Calculated properties

[GGA-PBEsol] cubic perovskite CsCaCl3 (Pm-3m): Poisson's ratio (Voigt–Reuss–Hill average) = 0.270, longitudinal sound speed in the polycrystalline material = 3.955 km s⁻¹, transverse wave speed cT in a polycrystalline solid = 2.219 km s⁻¹, elastic Debye temperature θD = 234.8 K
[GGA-PBEsol] CaLaPdAg (Amm2): Poisson's ratio (Voigt–Reuss–Hill average) = 0.341, longitudinal sound speed in the polycrystalline material = 3.572 km s⁻¹, transverse wave speed cT in a polycrystalline solid = 1.754 km s⁻¹, elastic Debye temperature θD = 200.5 K
[HSE] Ti₆ZnSi (Pm3̄, no. 200): Poisson's ratio (Voigt–Reuss–Hill average) = 0.264, longitudinal sound speed in the polycrystalline material = 6.737 km s⁻¹, transverse wave speed cT in a polycrystalline solid = 3.816 km s⁻¹, elastic Debye temperature θD = 503.9 K
[GGA-PBEsol] Ru2CuNi (Pmm2): Poisson's ratio (Voigt–Reuss–Hill average) = 0.290, longitudinal sound speed in the polycrystalline material = 6.260 km s⁻¹, transverse wave speed cT in a polycrystalline solid = 3.403 km s⁻¹, elastic Debye temperature θD = 490.3 K
[GGA-PBEsol] rock-salt YP: Poisson's ratio (Voigt–Reuss–Hill average) = 0.221, longitudinal sound speed in the polycrystalline material = 6.225 km s⁻¹, transverse wave speed cT in a polycrystalline solid = 3.724 km s⁻¹, elastic Debye temperature θD = 438.1 K
[r²SCAN] MgMn2NAs (Cmcm): Poisson's ratio (Voigt–Reuss–Hill average) = 0.301, longitudinal sound speed in the polycrystalline material = 6.667 km s⁻¹, transverse wave speed cT in a polycrystalline solid = 3.560 km s⁻¹, elastic Debye temperature θD = 515.8 K
[HSE] VIr7 (Fm-3m): Poisson's ratio (Voigt–Reuss–Hill average) = 0.216, longitudinal sound speed in the polycrystalline material = 5.937 km s⁻¹, transverse wave speed cT in a polycrystalline solid = 3.572 km s⁻¹, elastic Debye temperature θD = 490.3 K
[GGA-PBEsol] AgTe2S (Cm): Poisson's ratio (Voigt–Reuss–Hill average) = 0.362, longitudinal sound speed in the polycrystalline material = 3.059 km s⁻¹, transverse wave speed cT in a polycrystalline solid = 1.423 km s⁻¹, elastic Debye temperature θD = 163.7 K
[GGA-PBEsol] ordered Ta₀.₅Nb₀.₅W (Imm2, no. 44): Poisson's ratio (Voigt–Reuss–Hill average) = 0.337, longitudinal sound speed in the polycrystalline material = 4.841 km s⁻¹, transverse wave speed cT in a polycrystalline solid = 2.403 km s⁻¹, elastic Debye temperature θD = 315.2 K
[GGA-PBEsol] RbPN₂ (Fd3̄m, no. 227): Poisson's ratio (Voigt–Reuss–Hill average) = 0.230, longitudinal sound speed in the polycrystalline material = 8.491 km s⁻¹, transverse wave speed cT in a polycrystalline solid = 5.026 km s⁻¹, elastic Debye temperature θD = 702.3 K
[GGA-PBEsol] Ca₂PtZn (Amm2, no. 38): Poisson's ratio (Voigt–Reuss–Hill average) = 0.299, longitudinal sound speed in the polycrystalline material = 3.633 km s⁻¹, transverse wave speed cT in a polycrystalline solid = 1.944 km s⁻¹, elastic Debye temperature θD = 225.2 K
[GGA-PBEsol] Lu₃TlC (Pm3̄m, no. 221): Poisson's ratio (Voigt–Reuss–Hill average) = 0.171, longitudinal sound speed in the polycrystalline material = 4.114 km s⁻¹, transverse wave speed cT in a polycrystalline solid = 2.593 km s⁻¹, elastic Debye temperature θD = 307.9 K
[r²SCAN] MnFeIrSn (Pmmm, no. 47): Poisson's ratio (Voigt–Reuss–Hill average) = 0.312, longitudinal sound speed in the polycrystalline material = 4.709 km s⁻¹, transverse wave speed cT in a polycrystalline solid = 2.459 km s⁻¹, elastic Debye temperature θD = 331.4 K
[GGA-PBEsol] vacancy-ordered double perovskite Cs2PtBr6 (Fm-3m): Poisson's ratio (Voigt–Reuss–Hill average) = 0.254, longitudinal sound speed in the polycrystalline material = 1.958 km s⁻¹, transverse wave speed cT in a polycrystalline solid = 1.124 km s⁻¹, elastic Debye temperature θD = 115.6 K
[HSEsol] MgYPd4 (F-43m): Poisson's ratio (Voigt–Reuss–Hill average) = 0.332, longitudinal sound speed in the polycrystalline material = 4.882 km s⁻¹, transverse wave speed cT in a polycrystalline solid = 2.449 km s⁻¹, elastic Debye temperature θD = 316.4 K
[GGA-PBEsol] NbWAu2 (Pmmm): Poisson's ratio (Voigt–Reuss–Hill average) = 0.346, longitudinal sound speed in the polycrystalline material = 4.461 km s⁻¹, transverse wave speed cT in a polycrystalline solid = 2.166 km s⁻¹, elastic Debye temperature θD = 285.1 K
[GGA-PBEsol] Mg₂FeH₆ (Fm3̄m, no. 225), external pressure of 10 GPa: Poisson's ratio (Voigt–Reuss–Hill average) = 0.228, longitudinal sound speed in the polycrystalline material = 8.490 km s⁻¹, transverse wave speed cT in a polycrystalline solid = 5.037 km s⁻¹, elastic Debye temperature θD = 894.2 K
[PET-MAD-S 1.6 (machine-learned potential)] MgK₂ZnH₆ (Fm3̄m, no. 225): Poisson's ratio (Voigt–Reuss–Hill average) = 0.195, longitudinal sound speed in the polycrystalline material = 6.088 km s⁻¹, transverse wave speed cT in a polycrystalline solid = 3.749 km s⁻¹, elastic Debye temperature θD = 539.4 K
[GGA-PBEsol] LuAgZn₂ (Fm3̄m, no. 225): Poisson's ratio (Voigt–Reuss–Hill average) = 0.348, longitudinal sound speed in the polycrystalline material = 3.657 km s⁻¹, transverse wave speed cT in a polycrystalline solid = 1.767 km s⁻¹, elastic Debye temperature θD = 230.0 K
[GGA-PBEsol] Mo₂NiRh (Pmm2, no. 25): Poisson's ratio (Voigt–Reuss–Hill average) = 0.304, longitudinal sound speed in the polycrystalline material = 6.432 km s⁻¹, transverse wave speed cT in a polycrystalline solid = 3.414 km s⁻¹, elastic Debye temperature θD = 476.5 K
[r²SCAN] full-Heusler Ba₂AuSb: Poisson's ratio (Voigt–Reuss–Hill average) = 0.276, longitudinal sound speed in the polycrystalline material = 2.903 km s⁻¹, transverse wave speed cT in a polycrystalline solid = 1.615 km s⁻¹, elastic Debye temperature θD = 163.2 K
[LDA] TaW₂Ru (F4̄3m, no. 216): Poisson's ratio (Voigt–Reuss–Hill average) = 0.319, longitudinal sound speed in the polycrystalline material = 5.188 km s⁻¹, transverse wave speed cT in a polycrystalline solid = 2.678 km s⁻¹, elastic Debye temperature θD = 360.1 K
[GGA-PBEsol] PtAuCuZn (Pmmm, no. 47): Poisson's ratio (Voigt–Reuss–Hill average) = 0.337, longitudinal sound speed in the polycrystalline material = 4.282 km s⁻¹, transverse wave speed cT in a polycrystalline solid = 2.125 km s⁻¹, elastic Debye temperature θD = 294.1 K
[r²SCAN] Na₃Eu₂BiS₆ (C2/m, no. 12): Poisson's ratio (Voigt–Reuss–Hill average) = 0.243, longitudinal sound speed in the polycrystalline material = 4.154 km s⁻¹, transverse wave speed cT in a polycrystalline solid = 2.421 km s⁻¹, elastic Debye temperature θD = 277.8 K
[GGA-PBEsol] pyrite-type SiO₂: Poisson's ratio (Voigt–Reuss–Hill average) = 0.220, longitudinal sound speed in the polycrystalline material = 11.85 km s⁻¹, transverse wave speed cT in a polycrystalline solid = 7.101 km s⁻¹, elastic Debye temperature θD = 1202 K; vs observed: SiO2 (amorphous): Poisson's ratio = 0.17, transverse speed of sound = 3.77 km/s; SiO2 (amorphous, fused quartz): longitudinal speed of sound = 5.96 km/s; SiO2 (quartz, P3121): Debye temperature = 560 K (single crystal, low-temperature limit)
[GGA-PBEsol] MgPbF6 (Fm-3m): Poisson's ratio (Voigt–Reuss–Hill average) = 0.302, longitudinal sound speed in the polycrystalline material = 5.161 km s⁻¹, transverse wave speed cT in a polycrystalline solid = 2.749 km s⁻¹, elastic Debye temperature θD = 358.5 K
[HSE] LuRu₃B (Pm3̄m, no. 221): Poisson's ratio (Voigt–Reuss–Hill average) = 0.264, longitudinal sound speed in the polycrystalline material = 5.808 km s⁻¹, transverse wave speed cT in a polycrystalline solid = 3.290 km s⁻¹, elastic Debye temperature θD = 450.4 K
[GGA-PBEsol] SrCaAuAs (F4̄3m, no. 216): Poisson's ratio (Voigt–Reuss–Hill average) = 0.268, longitudinal sound speed in the polycrystalline material = 3.678 km s⁻¹, transverse wave speed cT in a polycrystalline solid = 2.072 km s⁻¹, elastic Debye temperature θD = 235.8 K
[GGA-PBEsol] LaYRhCu (Amm2, no. 38): Poisson's ratio (Voigt–Reuss–Hill average) = 0.354, longitudinal sound speed in the polycrystalline material = 3.892 km s⁻¹, transverse wave speed cT in a polycrystalline solid = 1.850 km s⁻¹, elastic Debye temperature θD = 221.8 K
[PET-OMat-S (machine-learned potential)] Ge3As4 (Fd-3m): Poisson's ratio (Voigt–Reuss–Hill average) = 0.396, longitudinal sound speed in the polycrystalline material = 3.691 km s⁻¹, transverse wave speed cT in a polycrystalline solid = 1.533 km s⁻¹, elastic Debye temperature θD = 181.3 K
[GGA-PBEsol] Sr₆ZrO₈ (Fm3̄m, no. 225): Poisson's ratio (Voigt–Reuss–Hill average) = 0.240, longitudinal sound speed in the polycrystalline material = 5.939 km s⁻¹, transverse wave speed cT in a polycrystalline solid = 3.472 km s⁻¹, elastic Debye temperature θD = 445.6 K
[GGA-PBEsol] NbPd (Pmma): Poisson's ratio (Voigt–Reuss–Hill average) = 0.352, longitudinal sound speed in the polycrystalline material = 5.404 km s⁻¹, transverse wave speed cT in a polycrystalline solid = 2.583 km s⁻¹, elastic Debye temperature θD = 344.6 K